transition-state theory on HSE06-D3(BJ)//r2SCAN+rVV10 predicts that the reaction [C2H3O2]* + RuCp2 → C5H5* + [C2H3O2]Ru(C5H5) (RuCp2 = bis(cyclopentadienyl)ruthenium) at a full inhibitor layer of acetic acid (bound by AcOH + OH* → C2H3O2* + H2O; 3.4 per nm²), less one molecule per cell, on OH-terminated amorphous SiO2 (4.1 OH nm⁻²) (at a gas pressure of 10 Pa, in a 1.45 nm² simulation cell) (remark: not checked against measurements; from a constrained structure, not a true saddle; one patch of a glass that a learned potential made; the slab has a lower form; with estimated vibrations) has a log10 of the rate constant of the reaction from the adsorbed state in s⁻¹ (250 °C) of -19.4.
transition-state theory on optB88-vdW//r2SCAN+rVV10 gives the reaction Si(nPr)(OMe)3 → Si(nPr)(OMe)2* + OMe* (Si(nPr)(OMe)3 = trimethoxy(propyl)silane) on clean (111) surface of copper (at a gas pressure of 10 Pa, in a 1.48 nm² simulation cell) (remark: r2SCAN+rVV10 missed its lab check on sticking probabilities) a log10 of the rate constant of the reaction from the adsorbed state in s⁻¹ (250 °C) of 0.2.